{"compound": "BaSr₂MnSe₄", "space_group": "Cmcm, #63", "method": "r²SCAN+rVV10", "avg. Bader charge (Ba) [e]": 1.49, "avg. Bader charge (Sr) [e]": 1.49, "avg. Bader charge (Mn) [e]": 1.04, "avg. Bader charge (Se) [e]": -1.38}
{"compound": "Mg₂IrZn", "space_group": "Pmmn, #59", "method": "DFT (r2SCAN)", "avg. Bader charge (Mg) [e]": 1.56, "avg. Bader charge (Ir) [e]": -2.79, "avg. Bader charge (Zn) [e]": -0.33}
{"compound": "ZnMo₆Te₆", "space_group": "C2, #5", "method": "r²SCAN+rVV10", "avg. Bader charge (Zn) [e]": 0.56, "avg. Bader charge (Mo) [e]": 0.46, "avg. Bader charge (Te) [e]": -0.55}
{"compound": "K₃Ag₂MnCl₉", "space_group": "P3̄m1, #164", "method": "r²SCAN+U+rVV10", "avg. Bader charge (K) [e]": 0.90, "avg. Bader charge (Ag) [e]": 0.81, "avg. Bader charge (Mn) [e]": 1.52, "avg. Bader charge (Cl) [e]": -0.65}
{"compound": "BaCaAuTe3", "space_group": "Cmcm", "method": "r²SCAN+rVV10", "avg. Bader charge (Ba) [e]": 1.40, "avg. Bader charge (Ca) [e]": 1.45, "avg. Bader charge (Au) [e]": -0.39, "avg. Bader charge (Te) [e]": -0.82}
{"compound": "Mg₁₆IrAl₁₂", "space_group": "Cm, #8", "method": "DFT (r2SCAN)", "avg. Bader charge (Mg) [e]": 1.42, "avg. Bader charge (Ir) [e]": -4.60, "avg. Bader charge (Al) [e]": -1.51}
{"compound": "Zr₂TiZn₆", "space_group": "P6/mmm, #191", "method": "DFT (r2SCAN)", "avg. Bader charge (Zr) [e]": 1.32, "avg. Bader charge (Ti) [e]": 1.24, "avg. Bader charge (Zn) [e]": -0.65}
{"compound": "Zr₂Co", "space_group": "Pnma, #62", "method": "DFT (r2SCAN)", "avg. Bader charge (Zr) [e]": 1.11, "avg. Bader charge (Co) [e]": -2.22}
{"compound": "Rb₄K₂Be₂O₅", "space_group": "C2/m, #12", "method": "DFT (r2SCAN)", "avg. Bader charge (Rb) [e]": 0.80, "avg. Bader charge (K) [e]": 0.80, "avg. Bader charge (Be) [e]": 1.73, "avg. Bader charge (O) [e]": -1.65}
{"compound": "Nb₂VFe₅B₂", "space_group": "P4/mbm, #127", "method": "DFT (r2SCAN)", "avg. Bader charge (Nb) [e]": 1.23, "avg. Bader charge (V) [e]": 0.90, "avg. Bader charge (Fe) [e]": -0.36, "avg. Bader charge (B) [e]": -0.79}
{"compound": "SrPt₅Si₃", "space_group": "Cmcm, #63", "method": "DFT (r2SCAN)", "avg. Bader charge (Sr) [e]": 1.48, "avg. Bader charge (Pt) [e]": -1.02, "avg. Bader charge (Si) [e]": 1.20}
{"compound": "Fe₅Zn₃", "space_group": "Pmm2, #25", "method": "DFT (r2SCAN)", "avg. Bader charge (Fe) [e]": 0.05, "avg. Bader charge (Zn) [e]": -0.09}
{"compound": "K3Na2SiP3", "space_group": "Cmce", "method": "r²SCAN+rVV10", "avg. Bader charge (K) [e]": 0.75, "avg. Bader charge (Na) [e]": 0.79, "avg. Bader charge (Si) [e]": 1.63, "avg. Bader charge (P) [e]": -1.82}
{"compound": "K2Pt(CN)4Br2", "space_group": "P21/c", "method": "DFT (r2SCAN)", "avg. Bader charge (K) [e]": 0.89, "avg. Bader charge (Pt) [e]": 0.93, "avg. Bader charge (C) [e]": 0.89, "avg. Bader charge (N) [e]": -1.41, "avg. Bader charge (Br) [e]": -0.32}
{"compound": "Ta2Fe5GaB2", "space_group": "P4/mbm", "method": "DFT (r2SCAN)", "avg. Bader charge (Ta) [e]": 1.32, "avg. Bader charge (Fe) [e]": -0.19, "avg. Bader charge (Ga) [e]": -0.07, "avg. Bader charge (B) [e]": -0.80}
{"compound": "BaSrZnSe₃", "space_group": "Pnma, #62", "method": "r²SCAN+rVV10", "avg. Bader charge (Ba) [e]": 1.44, "avg. Bader charge (Sr) [e]": 1.52, "avg. Bader charge (Zn) [e]": 0.74, "avg. Bader charge (Se) [e]": -1.23}
{"compound": "CCl2F2", "space_group": "Fdd2", "method": "r²SCAN+rVV10", "avg. Bader charge (C) [e]": 1.59, "avg. Bader charge (Cl) [e]": -0.13, "avg. Bader charge (F) [e]": -0.66}
{"compound": "La₆Zn₅Bi", "space_group": "Cmmm, #65", "method": "DFT (r2SCAN)", "avg. Bader charge (La) [e]": 1.16, "avg. Bader charge (Zn) [e]": -1.09, "avg. Bader charge (Bi) [e]": -1.51}
{"compound": "VPt₈", "space_group": "I4/mmm, #139", "method": "DFT (r2SCAN)", "avg. Bader charge (V) [e]": 1.50, "avg. Bader charge (Pt) [e]": -0.19}
{"compound": "Ba(O₂)₃", "space_group": "C2/c, #15", "method": "DFT (r2SCAN)", "avg. Bader charge (Ba) [e]": 1.68, "avg. Bader charge (O) [e]": -0.28}
{"compound": "Bi3CuS5", "space_group": "C2/m", "method": "DFT (r2SCAN)", "avg. Bader charge (Bi) [e]": 1.33, "avg. Bader charge (Cu) [e]": 0.57, "avg. Bader charge (S) [e]": -0.91}
{"compound": "CdZn2Cl6", "space_group": "C2/c", "method": "r²SCAN+rVV10", "avg. Bader charge (Cd) [e]": 1.22, "avg. Bader charge (Zn) [e]": 1.17, "avg. Bader charge (Cl) [e]": -0.59}
{"compound": "Mn2HfGe4O12", "space_group": "P4/nbm", "method": "r²SCAN+U", "avg. Bader charge (Mn) [e]": 1.58, "avg. Bader charge (Hf) [e]": 2.81, "avg. Bader charge (Ge) [e]": 2.50, "avg. Bader charge (O) [e]": -1.33}
{"compound": "RbHg₂O₂", "space_group": "P1̄, #2", "method": "DFT (r2SCAN)", "avg. Bader charge (Rb) [e]": 0.85, "avg. Bader charge (Hg) [e]": 0.63, "avg. Bader charge (O) [e]": -1.05}
{"compound": "CsRu(NH₃)₆(ClO₄)₂Cl₂", "space_group": "R3̄, #148", "method": "r²SCAN+rVV10", "avg. Bader charge (Cs) [e]": 0.92, "avg. Bader charge (Ru) [e]": 1.41, "avg. Bader charge (O) [e]": -1.07, "avg. Bader charge (N) [e]": -1.14, "avg. Bader charge (H) [e]": 0.44, "avg. Bader charge (Cl) [e]": 1.28}
{"compound": "Fe₆AlSn", "space_group": "P4/mmm, #123", "method": "DFT (r2SCAN)", "avg. Bader charge (Fe) [e]": -0.23, "avg. Bader charge (Al) [e]": 1.45, "avg. Bader charge (Sn) [e]": -0.08}
{"compound": "Li₃TlIn₂O₆", "space_group": "C2/m, #12", "method": "DFT (r2SCAN)", "avg. Bader charge (Li) [e]": 0.91, "avg. Bader charge (Tl) [e]": 1.51, "avg. Bader charge (In) [e]": 1.88, "avg. Bader charge (O) [e]": -1.33}
{"compound": "Zr₂Ru₅B₂Sb", "space_group": "P4/mbm, #127", "method": "DFT (r2SCAN)", "avg. Bader charge (Zr) [e]": 1.71, "avg. Bader charge (Ru) [e]": -0.60, "avg. Bader charge (B) [e]": -0.35, "avg. Bader charge (Sb) [e]": 0.26}
{"compound": "Na₃B₆O₁₀Cl", "space_group": "P2₁2₁2₁, #19", "method": "DFT (r2SCAN)", "avg. Bader charge (Na) [e]": 0.90, "avg. Bader charge (B) [e]": 2.44, "avg. Bader charge (O) [e]": -1.65, "avg. Bader charge (Cl) [e]": -0.86}
{"compound": "Ru2Rh5Pt2", "space_group": "P-1", "method": "DFT (r2SCAN)", "avg. Bader charge (Ru) [e]": 0.27, "avg. Bader charge (Rh) [e]": 0.03, "avg. Bader charge (Pt) [e]": -0.35}
{"compound": "Mg₂TiRh₃", "space_group": "Cmmm, #65", "method": "DFT (r2SCAN)", "avg. Bader charge (Mg) [e]": 1.58, "avg. Bader charge (Ti) [e]": 1.52, "avg. Bader charge (Rh) [e]": -1.56}
{"compound": "Sc₃Ni₂RhSn₃", "space_group": "P6̄2m, #189", "method": "DFT (r2SCAN)", "avg. Bader charge (Sc) [e]": 1.54, "avg. Bader charge (Ni) [e]": -1.14, "avg. Bader charge (Rh) [e]": -1.23, "avg. Bader charge (Sn) [e]": -0.37}